Relaxed structures from a DFT study of the aqueous equilibrium [Hf(OH)2(H2O)6]²⁺ + C2H6O2 ⇌ [Hf(C2H5O2)(OH)(H2O)6]²⁺ + H2O; ligand, in any protonation state: ethylene glycol

They can include metastable forms and fragments. Learned potentials proposed many of the starting structures.

A dissolved species (2 C, 16 H, 1 Hf and 8 O atoms, charge +2, singlet), relaxed in B3LYP-D4 in a continuum of water:
27
pbc="F F F"
Hf -0.879 -0.38 0.455
O 2.159 1.121 -0.982
C 2.879 0.725 0.205
C 2.347 -0.607 0.7
O 0.977 -0.56 1.016
H 3.949 0.619 -0.029
H 2.756 1.503 0.976
H 2.519 -1.379 -0.07
H 2.927 -0.89 1.596
O -1.213 -2.418 -0.445
O -2.704 0.085 -0.8
O 0.09 -0.549 -1.652
O -1.815 1.119 1.85
O -0.297 1.786 -0.11
O -1.723 -1.412 1.976
H -1.94 2.061 1.65
H -1.547 -2.355 2.097
H 0.614 1.785 -0.503
H -2.769 -0.215 -1.722
H 2.691 1.741 -1.503
H -1.974 -2.965 -0.187
H -0.454 -0.249 -2.399
H -2.513 0.836 2.463
H -1.027 -2.588 -1.383
H -3.1 0.973 -0.766
H -0.875 2.235 -0.749
H 0.924 -0.022 -1.685

A dissolved species (2 C, 18 H, 1 Hf and 9 O atoms, charge +2, singlet), relaxed in B3LYP-D4 in a continuum of water:
30
pbc="F F F"
Hf 0.274 0.188 0.755
O -1.675 -0.332 -2.451
C -1.119 -1.662 -2.515
C -0.905 -2.191 -1.109
O -0.009 -1.413 -0.361
H -1.815 -2.327 -3.049
H -0.164 -1.627 -3.066
H -1.881 -2.248 -0.591
H -0.521 -3.223 -1.201
O 2.38 0.86 0.09
O 0.211 1.256 -1.367
O 1.845 -1.35 1.507
O 1.499 1 2.682
O -0.748 -0.318 2.421
O -0.203 2.421 1.021
O -1.945 0.464 0.136
H -2.096 -0.103 -3.293
H 2.548 1.809 -0.034
H 3.139 0.51 0.586
H -0.434 0.781 -1.951
H 1.058 1.24 -1.84
H 1.564 -2.27 1.372
H 2.1 -1.262 2.44
H 2.106 1.754 2.609
H 0.936 1.172 3.454
H -1.663 -0.609 2.304
H -0.207 2.951 0.206
H 0.237 2.951 1.705
H -2.143 0.267 -0.809
H -2.366 1.312 0.348

A dissolved species (2 C, 14 H, 1 Hf and 7 O atoms, charge +2, singlet), relaxed in B3LYP-D4 in a continuum of water:
24
pbc="F F F"
Hf 1.014 -0.537 -0.297
O -2.142 1.091 -0.124
C -1.498 2.377 0.014
C -0.218 2.223 0.814
O 0.677 1.312 0.217
H -1.281 2.778 -0.99
H -2.168 3.074 0.54
H -0.46 1.883 1.837
H 0.256 3.216 0.892
O -0.593 -0.298 -1.793
O 2.215 -1.102 1.47
O 2.551 -0.44 -1.459
O 0.718 -2.72 -0.724
O -0.728 -0.977 1.108
H -3.086 1.216 -0.305
H -0.952 -1.083 -2.24
H -1.353 0.19 -1.367
H 3.026 -1.632 1.384
H 1.8 -1.338 2.318
H 3.325 -0.411 -2.029
H 1.437 -3.291 -1.041
H 0.034 -3.291 -0.338
H -1.477 -0.371 0.898
H -1.098 -1.868 1.217

A dissolved species (2 C, 16 H, 1 Hf and 8 O atoms, charge +2, singlet), relaxed in B3LYP-D4 in a continuum of water:
27
pbc="F F F"
Hf -0.512 -1.148 -0.056
O -0.104 0.286 1.667
C 0.843 1.301 2.075
C 0.728 2.565 1.254
O 1.036 2.277 -0.122
H 0.655 1.533 3.131
H 1.842 0.859 1.982
H -0.289 2.985 1.324
H 1.445 3.3 1.651
O -1.992 -1.3 1.301
O 0.157 -1.67 -2.227
O -2.242 -1.853 -1.302
O -0.934 0.796 -1.103
O 0.308 -2.894 0.38
O 1.656 -0.394 -0.206
H -0.927 0.34 2.181
H 1.314 3.086 -0.579
H -2.715 -1.938 1.232
H 0.746 -2.438 -2.308
H 0.579 -0.952 -2.729
H -3.155 -1.599 -1.092
H -2.152 -1.882 -2.269
H -0.258 1.496 -0.881
H -1.088 0.826 -2.061
H 1.078 -3.307 -0.036
H 2.23 -0.848 -0.843
H 1.749 0.572 -0.365

A dissolved species with 12 outer waters (2 C, 42 H, 1 Hf and 21 O atoms, charge +2, singlet), relaxed in B3LYP-D4 in a continuum of water:
66
pbc="F F F"
Hf 0.122 -0.769 -0.028
O -2.07 -1.082 -3.124
C -1.617 -2.437 -3.252
C -1.367 -3.022 -1.872
O -0.375 -2.341 -1.156
H -2.383 -3.04 -3.766
H -0.69 -2.461 -3.851
H -2.318 -3.019 -1.306
H -1.074 -4.08 -2.008
O 2.186 -0.261 -0.759
O -0.01 0.304 -2.149
O 1.509 -2.527 0.551
O 1.47 -0.22 1.855
O -0.925 -1.287 1.711
O -0.111 1.412 0.381
O -2.094 -0.344 -0.507
H -2.537 -0.788 -3.947
H 2.379 0.712 -0.879
H 2.962 -0.629 -0.258
H -0.755 -0.124 -2.649
H 0.788 0.194 -2.728
H 1.115 -3.36 0.251
H 1.902 -2.684 1.455
H 2.016 0.603 1.837
H 1.003 -0.216 2.703
H -1.819 -1.598 1.507
H -0.432 2.058 -0.29
H 0.035 1.898 1.23
H -2.334 -0.58 -1.431
H -2.51 0.55 -0.34
O -0.034 -2.576 3.904
H -0.376 -2.103 3.096
H -0.136 -1.942 4.63
O 0.21 2.713 2.744
H -0.292 3.541 2.782
H -0.351 2.031 3.191
O -0.981 2.866 -1.735
H -0.445 3.615 -2.035
H -0.609 2.068 -2.173
O -1.445 0.699 3.47
H -1.566 0.283 4.336
H -1.273 -0.043 2.825
O -3.313 2.474 2.468
H -2.673 1.839 2.87
H -3.017 3.349 2.762
O -3.278 2.028 -0.235
H -2.604 2.572 -0.684
H -3.249 2.278 0.721
O 2.801 2.333 -0.877
H 2.803 2.442 0.103
H 2.06 2.873 -1.19
O 2.46 -3.095 2.993
H 3.101 -2.461 3.35
H 1.605 -2.888 3.455
O -3.364 -0.325 -5.371
H -4.209 0.112 -5.179
H -2.868 0.322 -5.898
O 2.742 2.2 1.876
H 1.944 2.577 2.312
H 3.492 2.391 2.459
O 4.366 -1.191 0.532
H 4.903 -0.454 0.863
H 4.073 -1.658 1.331
O 2.159 -0.106 -3.732
H 2.529 0.688 -4.148
H 2.766 -0.308 -3

A dissolved species with 12 outer waters (2 C, 42 H, 1 Hf and 21 O atoms, charge +2, singlet), relaxed in B3LYP-D4 in a continuum of water:
66
pbc="F F F"
Hf -0.173 -0.63 0.606
O -2.162 -1.403 -2.562
C -1.638 -2.739 -2.52
C -1.33 -3.145 -1.088
O -0.331 -2.356 -0.481
H -2.379 -3.442 -2.935
H -0.723 -2.792 -3.136
H -2.259 -3.109 -0.491
H -1 -4.199 -1.114
O 1.858 0.101 -0.019
O -0.219 0.184 -1.635
O 1.315 -2.17 1.526
O 0.906 0.25 2.53
O -1.293 -1.25 2.226
O -0.664 1.534 0.77
O -2.37 -0.503 -0.048
H -2.577 -1.223 -3.443
H 1.97 1.059 -0.258
H 2.653 -0.179 0.497
H -0.932 -0.31 -2.119
H 0.611 -0.025 -2.145
H 1.331 -2.97 0.978
H 2.257 -1.888 1.641
H 1.296 1.159 2.412
H 0.327 0.314 3.317
H -2.177 -1.551 1.974
H -0.822 2.125 0.003
H -1.165 1.885 1.559
H -2.583 -0.71 -0.985
H -2.93 0.255 0.268
O 2.066 2.735 -0.542
H 2.792 3.075 -1.087
H 1.232 2.976 -1.009
O -0.095 4.424 3.228
H 0.071 4.747 4.128
H -0.23 5.226 2.698
O 1.966 2.722 2.266
H 2.019 2.851 1.295
H 1.278 3.349 2.575
O -1.248 0.293 4.336
H -1.402 -0.403 3.631
H -1.434 -0.118 5.193
O 1.959 -2.907 -1.803
H 1.124 -2.72 -1.287
H 1.776 -3.708 -2.317
O 1.883 -0.534 -3.169
H 2.698 -0.041 -2.989
H 2.02 -1.421 -2.754
O -3.311 -0.965 -4.969
H -4.113 -0.421 -4.913
H -2.736 -0.489 -5.59
O -3.899 1.457 1.008
H -3.332 1.928 1.656
H -4.205 2.143 0.395
O -2.018 2.452 2.863
H -1.814 1.758 3.535
H -1.437 3.217 3.078
O -0.473 2.875 -1.585
H -0.471 1.939 -1.896
H -1.035 3.38 -2.192
O 3.801 -1.16 1.327
H 4.208 -1.759 0.644
H 4.493 -0.912 1.957
O 4.455 -2.855 -0.644
H 5.049 -2.514 -1.33
H 3.563 -2.892 -1.07

A dissolved species with 12 outer waters (2 C, 40 H, 1 Hf and 20 O atoms, charge +2, singlet), relaxed in B3LYP-D4 in a continuum of water:
63
pbc="F F F"
Hf 0.963 -0.189 0.686
O 3.286 1.734 -1.5
C 4.358 1.31 -0.644
C 4.097 -0.094 -0.125
O 2.931 -0.188 0.653
H 5.306 1.307 -1.207
H 4.455 2.015 0.2
H 4.031 -0.789 -0.982
H 4.972 -0.394 0.478
O 0.598 -2.168 -0.208
O -1.167 0.115 0.066
O 1.269 -0.1 -1.611
O 0.274 1.09 2.395
O 1.238 2.025 0.184
O 0.807 -1.423 2.339
H 0.098 2.073 2.38
H 0.852 -2.388 2.231
H 1.951 2.138 -0.494
H -1.344 0.116 -0.913
H 3.589 2.478 -2.08
H 0.456 -2.982 0.348
H 0.453 0.072 -2.14
H -0.337 0.68 3.045
H 0.592 -2.431 -1.171
H -1.703 0.862 0.465
H 0.463 2.579 -0.084
H 1.949 0.567 -1.853
O 0.523 -3.082 -2.7
H 1.225 -2.712 -3.257
H -0.318 -2.812 -3.135
O 0.264 -4.159 1.505
H 0.667 -5.02 1.319
H -0.714 -4.318 1.592
O -2.853 -1.6 1.683
H -2.277 -1.204 0.997
H -2.409 -1.333 2.525
O -2.74 2.006 1.056
H -3.575 1.488 1.2
H -2.455 2.297 1.937
O -4.819 0.334 1.516
H -4.222 -0.452 1.569
H -5.409 0.157 0.768
O -1.892 -2.23 -3.804
H -1.967 -2.265 -4.771
H -2.682 -2.686 -3.471
O -0.174 3.726 2.427
H -0.476 3.92 1.513
H -0.916 3.974 2.999
O 4.167 3.757 -3.068
H 3.657 4.575 -2.953
H 4.1 3.559 -4.016
O -2.425 -4.309 1.745
H -2.639 -3.344 1.675
H -2.866 -4.724 0.989
O -1.244 0.141 -2.61
H -1.612 0.906 -3.076
H -1.55 -0.663 -3.095
O -1.278 -0.744 3.764
H -1.27 -0.994 4.699
H -0.465 -1.16 3.344
O -0.925 3.607 -0.258
H -1.761 3.13 -0.072
H -1.102 4.218 -0.988

A dissolved species with 12 outer waters (2 C, 40 H, 1 Hf and 20 O atoms, charge +2, singlet), relaxed in B3LYP-D4 in a continuum of water:
63
pbc="F F F"
Hf 0.741 -0.177 0.531
O 3.707 1.382 -1.053
C 4.373 1.261 0.213
C 3.954 -0.019 0.917
O 2.581 -0.067 1.209
H 5.464 1.238 0.059
H 4.128 2.136 0.841
H 4.231 -0.885 0.287
H 4.536 -0.091 1.853
O 0.63 -2.352 0.024
O -1.002 -0.169 -0.874
O 1.901 -0.588 -1.425
O -0.386 1.381 1.652
O 1.184 1.889 -0.326
O -0.039 -1.057 2.236
H -0.587 2.324 1.399
H 0.189 -1.977 2.428
H 2.078 1.93 -0.745
H -0.813 -0.528 -1.783
H 4.246 1.936 -1.673
H -0.14 -2.875 0.377
H 1.359 -0.618 -2.245
H -1.145 1.066 2.186
H 0.787 -2.709 -0.886
H -1.638 0.596 -0.998
H 0.543 2.424 -0.86
H 2.629 0.066 -1.548
O -0.096 -1.126 -3.197
H 0.089 -2.095 -3.112
H -0.383 -0.959 -4.107
O -2.791 1.736 -1.242
H -3.512 1.459 -1.826
H -3.19 1.888 -0.34
O -1.549 -3.749 0.747
H -1.613 -4.154 1.625
H -2.235 -3.027 0.72
O 0.622 -3.584 -2.411
H -0.077 -4.257 -2.196
H 1.373 -4.071 -2.781
O -2.487 -0.119 2.701
H -1.634 -0.634 2.667
H -2.821 -0.17 3.627
O -3.166 -1.613 0.445
H -2.494 -1.171 -0.112
H -3.115 -1.111 1.289
O 5.235 2.857 -2.727
H 4.989 3.796 -2.746
H 5.165 2.568 -3.651
O -1.225 3.847 1.106
H -1.012 3.958 0.151
H -0.813 4.592 1.569
O -0.688 3.412 -1.536
H -1.512 2.878 -1.64
H -0.59 3.948 -2.337
O -3.539 -0.201 5.251
H -3.02 0.287 5.909
H -3.606 -1.099 5.613
O -3.561 2.184 1.298
H -2.852 2.846 1.426
H -3.253 1.393 1.787
O -1.414 -5.166 -1.607
H -1.216 -6.1 -1.443
H -1.522 -4.76 -0.713
